Calculated properties

Pd8CuIn2 in C2/m / r2SCAN / volume 15.5 Å³/atom
intermetallic LaPd6In in P4/mmm, tetragonal / r2SCAN / lattice constant a 4.140 Å / lattice constant c 8.078 Å
SbSe2 in R-3m, rhombohedral / r2SCAN-L (remark: doubtful: it includes the strain energy of another functional's geometry) / energy of formation -0.16 eV/atom
platinum telluride (PtTe) in P42/mmc, tetragonal, (101) slab, 10.2 Å film / HISS / theoretical smallest direct gap 1.086 eV
intermetallic Ca2Au3InAl4 in P-4m2, tetragonal, neutral N_i center, 30-atom cell, from the pure elements / rev-vdW-DF2 (remark: doubtful: it includes the strain energy of another functional's geometry) / defect formation energy -0.48 eV
orthorhombic LaYO3 in Pnma, (001) surface, 8.8 Å film / r2SCAN+D3(BJ)-ATM / ionization energy 5.30 eV
ordered In0.75Ga0.25As in Amm2, orthorhombic, B_Ga center, 1 in 4 / r2SCAN / lattice constant a 4.198 Å / lattice constant b 16.75 Å / lattice constant c 11.95 Å / mean distance from the doped site to its 4 nearest neighbours 2.194 Å / change in volume per atom -2.685 %
Gd2Co2Pb5Si in Amm2 / PET-OMat-S (machine-learned potential) / highest zone-centre vibration of the computed cell 380.9 cm⁻¹